When IrFeBaP2 [I-4m2, tetragonal] is calculated with r2SCAN meta-GGA, the principal EFG component Vzz at the Ir site is 15.9 ×10²¹ V/m², the quadrupole asymmetry parameter for iridium is 0.06, the magnitude of e²qQ/h at the Ir site is 315 MHz and the highest NQR transition frequency for Ir is 157 MHz.

When AuAg2Ba5O [Cmc2_1, orthorhombic] is calculated with r2SCAN meta-GGA, the principal EFG component Vzz at the Au site is -11.1 ×10²¹ V/m², the quadrupole asymmetry parameter for gold is 0.30, the magnitude of e²qQ/h at the Au site is 147 MHz and the highest NQR transition frequency for Au is 74.6 MHz.

When AuYCaSe3 [Pnma, orthorhombic] is calculated with r2SCAN meta-GGA, the principal EFG component Vzz at the Au site is 19.1 ×10²¹ V/m², the quadrupole asymmetry parameter for gold is 0.10, the magnitude of e²qQ/h at the Au site is 253 MHz and the highest NQR transition frequency for Au is 127 MHz.

We ran r2SCAN meta-GGA on La2Ir4ZnAs3 [P-4m2] and found that its principal EFG component Vzz at the Zn site is -0.13 ×10²¹ V/m².

When IrRu2V [Amm2, orthorhombic] is calculated with r2SCAN meta-GGA, the principal EFG component Vzz at the Ir site is -0.99 ×10²¹ V/m², the quadrupole asymmetry parameter for iridium is 0.80, the magnitude of e²qQ/h at the Ir site is 19.6 MHz and the highest NQR transition frequency for Ir is 10.8 MHz.

We ran r2SCAN meta-GGA on ZnIr2Mo [P4/mmm, tetragonal] and found that its principal EFG component Vzz at the Mo site is 0.74 ×10²¹ V/m², its magnitude of e²qQ/h at the Mo site is 0.396 MHz, its highest NQR transition frequency for Mo is 0.119 MHz, its principal EFG component Vzz at the Ir site is 15.6 ×10²¹ V/m² and its quadrupole asymmetry parameter for iridium is 0.00.

When Ca2Pt3AuZn4 [P-4m2] is calculated with r2SCAN meta-GGA, the principal EFG component Vzz at the Au site is 21.1 ×10²¹ V/m² and the quadrupole asymmetry parameter for gold is 0.00.

When PtCo2Sc4 [R-3m, rhombohedral] is calculated with r2SCAN meta-GGA, the principal EFG component Vzz at the Pt site is -3.44 ×10²¹ V/m² and the quadrupole asymmetry parameter for platinum is 0.60.

When PtPd4Zr2 [C2/m, monoclinic] is calculated with r2SCAN meta-GGA, the principal EFG component Vzz at the Pt site is -35.3 ×10²¹ V/m² and the quadrupole asymmetry parameter for platinum is 0.12.

We ran r2SCAN meta-GGA on Pt2Pd3Mn3 [Cmmm, orthorhombic] and found that its principal EFG component Vzz at the Pt site is 5.83 ×10²¹ V/m² and its quadrupole asymmetry parameter for platinum is 0.85.

We ran r2SCAN meta-GGA on IrPt2 [P-3m1] and found that its principal EFG component Vzz at the Ir site is 1.74 ×10²¹ V/m², its quadrupole asymmetry parameter for iridium is 0.00, its magnitude of e²qQ/h at the Ir site is 34.4 MHz, its highest NQR transition frequency for Ir is 17.2 MHz, its principal EFG component Vzz at the Pt site is 3.17 ×10²¹ V/m² and its quadrupole asymmetry parameter for platinum is 0.00.

We ran r2SCAN meta-GGA on Cu3IrNi12 [P4/mmm, tetragonal] and found that its principal EFG component Vzz at the Ir site is -2.47 ×10²¹ V/m², its quadrupole asymmetry parameter for iridium is 0.00, its magnitude of e²qQ/h at the Ir site is 48.7 MHz and its highest NQR transition frequency for Ir is 24.4 MHz.

We ran r2SCAN+rVV10 on RuHg3O2F6 [P-3m1, trigonal] and found that its principal EFG component Vzz at the Hg site is -49.6 ×10²¹ V/m², its quadrupole asymmetry parameter for mercury is 0.14, its magnitude of e²qQ/h at the Hg site is 464 MHz and its highest NQR transition frequency for Hg is 233 MHz.

When Ga5PtU [P4/mmm, tetragonal] is calculated with r2SCAN meta-GGA, the principal EFG component Vzz at the Pt site is -7.28 ×10²¹ V/m² and the quadrupole asymmetry parameter for platinum is 0.00.

When TaIr3In2 [P4/mmm] is calculated with r2SCAN meta-GGA, the principal EFG component Vzz at the Ta site is 3.17 ×10²¹ V/m², the magnitude of e²qQ/h at the Ta site is 243 MHz and the highest NQR transition frequency for Ta is 52.0 MHz.

We ran r2SCAN+U+rVV10 on Fe2HgCl6 [P2_1/c, monoclinic] and found that its principal EFG component Vzz at the Hg site is -53.6 ×10²¹ V/m², its quadrupole asymmetry parameter for mercury is 0.35, its magnitude of e²qQ/h at the Hg site is 502 MHz and its highest NQR transition frequency for Hg is 256 MHz.

When SnIr2RuSc4 [R-3m, rhombohedral] is calculated with r2SCAN meta-GGA, the principal EFG component Vzz at the Ir site is -1.81 ×10²¹ V/m² and the quadrupole asymmetry parameter for iridium is 0.00.

When NiAuGa2Te4 [I-4] is calculated with r2SCAN+rVV10, the principal EFG component Vzz at the Au site is 0.93 ×10²¹ V/m² and the quadrupole asymmetry parameter for gold is 0.52.

We ran r2SCAN meta-GGA on Ga4IrNi3La2 [P-4m2, tetragonal] and found that its principal EFG component Vzz at the Ir site is 11.4 ×10²¹ V/m² and its quadrupole asymmetry parameter for iridium is 0.00.

We ran r2SCAN meta-GGA on Au2Mg2Sr [I4/mmm, tetragonal] and found that its principal EFG component Vzz at the Au site is -17.0 ×10²¹ V/m².

We ran r2SCAN meta-GGA on Co5Zn4 [I4/mmm] and found that its principal EFG component Vzz at the Zn site is -2.13 ×10²¹ V/m², its quadrupole asymmetry parameter for zinc is 0.68, its magnitude of e²qQ/h at the Zn site is 6.27 MHz and its highest NQR transition frequency for Zn is 1.75 MHz.

We ran r2SCAN meta-GGA on Sn2PtLa2 [C2/m, monoclinic] and found that its principal EFG component Vzz at the Pt site is 14.0 ×10²¹ V/m² and its quadrupole asymmetry parameter for platinum is 0.46.

When Pd3AuBi8 [R-3] is calculated with r2SCAN+rVV10, the principal EFG component Vzz at the Au site is 0.56 ×10²¹ V/m² and the quadrupole asymmetry parameter for gold is 0.00.

When RaOsO3 [P63/mmc] is calculated with r2SCAN meta-GGA, the principal EFG component Vzz at the Os site is 15.9 ×10²¹ V/m², the quadrupole asymmetry parameter for osmium is 0.00, the magnitude of e²qQ/h at the Os site is 331 MHz and the highest NQR transition frequency for Os is 165 MHz.

We ran r2SCAN+U on HgCu2CaBa2O6 [P4/mmm, tetragonal] and found that its principal EFG component Vzz at the Hg site is -79.1 ×10²¹ V/m², its quadrupole asymmetry parameter for mercury is 0.00, its magnitude of e²qQ/h at the Hg site is 740 MHz and its highest NQR transition frequency for Hg is 370 MHz.

We ran r2SCAN meta-GGA on IrNi2Nb [P4/mmm, tetragonal] and found that its principal EFG component Vzz at the Ir site is -10.9 ×10²¹ V/m², its quadrupole asymmetry parameter for iridium is 0.00, its magnitude of e²qQ/h at the Ir site is 214 MHz and its highest NQR transition frequency for Ir is 107 MHz.

We ran r2SCAN meta-GGA on GaIrRhZr [I-4m2, tetragonal] and found that its principal EFG component Vzz at the Ir site is 9.19 ×10²¹ V/m², its quadrupole asymmetry parameter for iridium is 0.00, its magnitude of e²qQ/h at the Ir site is 181 MHz and its highest NQR transition frequency for Ir is 90.7 MHz.

We ran r2SCAN meta-GGA on CuPt7Ge2 [I4/mmm, tetragonal] and found that its principal EFG component Vzz at the Ge site is -0.59 ×10²¹ V/m².

We ran r2SCAN meta-GGA on La3NiPt2Zn3 [P-62m] and found that its principal EFG component Vzz at the La site is -4.66 ×10²¹ V/m², its principal EFG component Vzz at the Pt site is 25.9 ×10²¹ V/m² and its quadrupole asymmetry parameter for platinum is 0.00.

We ran r2SCAN meta-GGA on Ti2Na2Sb2O [I4/mmm, tetragonal] and found that its principal EFG component Vzz at the Na site is 0.09 ×10²¹ V/m², its quadrupole asymmetry parameter for sodium is 0.29, its magnitude of e²qQ/h at the Na site is 0.234 MHz, its highest NQR transition frequency for Na is 0.118 MHz and its quadrupole asymmetry parameter for titanium is 0.21.

When SrCa2Pd6PtB2 [R-3m] is calculated with r2SCAN meta-GGA, the principal EFG component Vzz at the Pt site is -29.1 ×10²¹ V/m² and the quadrupole asymmetry parameter for platinum is 0.00.

When Pt2Ni5Co [I4/mmm, tetragonal] is calculated with r2SCAN meta-GGA, the principal EFG component Vzz at the Pt site is 7.32 ×10²¹ V/m² and the quadrupole asymmetry parameter for platinum is 0.00.